W3Mo5 (space group Im-3m), Fe substituting for Mo (next to 8 Mo), 1 in 20
functional: r2SCAN
remark: doubtful
net spin moment of the cell: 3.268 μB

Ba5InSi2 (space group Fmmm)
functional: r2SCAN
density of states within about 0.4 eV of the Fermi level: 0.813 states/eV per atom

CaYPt4Sn2 (space group P-6m2), point defect Ag_Pt (next to 3 Ca, 4 Pt, 3 Sn and 1 Y), 1 in 16
functional: r2SCAN
density of states within about 0.4 eV of the Fermi level: 0.444 states/eV per atom

Co3RuNi2Ga6 (space group I4mm)
functional: PET-OMat-S (machine-learned potential)
remark: doubtful: the cell and its end members may not have kept one structure
energy of mixing from Co2NiGa3 and Ru2NiGa3 in the P4/mmm structure: 0.867 meV/atom

Ni3N (trinickel nitride) (space group P6322), point defect S_N, 16.7% S
functional: BEEF-vdW
density of states within about 0.4 eV of the Fermi level: 0.666 states/eV per atom

TiNiZnIn (space group F-43m), (110) surface plane, 6.6 Å film
functional: LDA
density of states within about 0.2 eV of the Fermi level: 0.806 states/eV per atom

In6ReO12 (space group R-3), point defect V_O^{0} (4-fold site), 38-atom cell, from the pure elements
functional: r2SCAN+rVV10
remark: doubtful: it includes the strain energy of another functional's geometry
formation energy: 3.75 eV

BaCoTaO5 (space group C2/c), point defect V_Co^{0}, 32-atom cell
functional: HSE06
mean outward shift of the defect site's first shell of neighbours: 0.222 Å
largest shift of a host atom: 0.376 Å

CeCr2CSi2 (space group P4/mmm), point defect C_i^{0}, 24-atom cell
functional: rMS-RPBEl
remark: doubtful: the cells may be in different spin or electronic states, so their differences needn't come from the stated change
density of states within about 0.4 eV of the Fermi level: 0.858 states/eV per atom

Nb5In (space group P4/mmm)
functional: PET-OMat-S (machine-learned potential)
volume: 19.0 Å³ per atom

RuB (ruthenium monoboride) (space group Immm)
functional: HSE06
remark: doubtful: it includes the strain energy of another functional's geometry
formation energy: -0.44 eV per atom

LaAlWO6 (space group P312)
functional: PET-OMat-S (machine-learned potential)
elastic constant C44: 47.59 GPa
Poisson's ratio (Hill average): 0.326
longitudinal speed of sound in a polycrystal: 5.833 km/s
transverse speed of sound in a polycrystal: 2.961 km/s
elastic Debye temperature: 418.1 K

InSb (indium monoantimonide) (space group P3m1), point defect Ge_Sb, 1 in 18
functional: SCAN+rVV10
remark: doubtful: the cell isn't fully relaxed
substitution energy: 0.67 eV

CaGa4 (space group I4/mmm), (100) surface, 13.0 Å film
functional: r2SCAN+D3(BJ)-ATM
density of states within about 0.2 eV of the Fermi level: 0.273 states/eV per atom

La4Zn2O (space group I4/mmm), (001) surface, 7.3 Å film
functional: HSE12
calculated band gap: 0.00 eV

HfTa2MoC4 (space group I-4m2), point defect V_Mo^{0}, 32-atom cell
functional: r2SCAN
mean outward shift of the defect site's first shell of neighbours: 0.069 Å
largest shift of a host atom: 0.084 Å

Ca2OPo (space group P4/nmm)
functional: HSE06
volume: 24.0 Å³ per atom

La3TiBi5 (space group P63/mcm), point defect Ca_La, 1 in 12
functional: HSE06
density of states within about 0.4 eV of the Fermi level: 0.273 states/eV per atom

CaOCl (space group C2/m)
functional: vdW-DF-C09
lowest optical phonon at the zone centre (negative if imaginary): 98.23 cm⁻¹

Ga4NP2As (space group Cm), Te substituting for P (site 2 of 2), 1 in 8
functional: r2SCAN+rVV10
substitution energy: 1.25 eV

W2Mo7Pt3 (space group Pm)
functional: rVV10
density of states within about 0.4 eV of the Fermi level: 0.828 states/eV per atom

Pt4Cu5Ge (space group P-1), (001) surface plane, 11.5 Å film
functional: r2SCAN
remark: doubtful: the average over energy may be far from the value at the Fermi level itself, and can even change the other way
density of states within about 0.2 eV of the Fermi level: 0.318 states/eV per atom

MoTlOI4 (space group C2), nanosheet, 2 layers
functional: rVV10
remark: not the ground state
largest spin moment on one atom: 0.484 μB

In8As7Sb (space group P-4m2)
functional: PBEsol
calculated gap between filled and empty levels: 0.000 eV

NbCrS5 (space group P21/m), nanosheet, 2 layers
functional: rVV10
work function: 5.08 eV

Hf2NbWC4 (space group C2/m), (010) surface plane, 6.3 Å film
functional: TASK
density of states within about 0.2 eV of the Fermi level: 0.372 states/eV per atom

Pb4Sn3S7 (space group Cm), neutral Sn-on-Pb antisite (site 3 of 4), 42-atom cell, from the pure elements
functional: HSE06
remark: doubtful: it includes the strain energy of another functional's geometry
formation energy: 0.46 eV

orthorhombic lanthanum orthotantalate, point defect Y_Ta, 1 in 4
functional: HSE06
lattice constant a: 3.942 Å
lattice constant b: 14.62 Å
lattice constant c: 5.841 Å
mean distance from the doped site to its 6 nearest neighbours: 2.247 Å
change in volume per atom: 2.339 %

Hf2PbC (space group P63/mmc), (11-20) surface, 5.0 Å film
functional: HSE06
work function: 3.47 eV

V2AgGa (space group P21/m)
functional: PBEsol
volume: 14.4 Å³ per atom

SrIr2P2 (space group P32), point defect Fe_Ir (site 1 of 2), 1 in 18
functional: PBEsol
substitution energy: 0.55 eV

Ti3V2C5 (space group C2/m)
functional: GFN1-xTB (tight binding)
bulk modulus: 254 GPa